Simulation summary

| Crystal | Symmetry | Functional | Mean bond length between the Ir site and its 9 nearest neighbours [Å] |
|---|---|---|---|
| CoPd2IrGe8 | C2 | r2SCAN | 2.622 |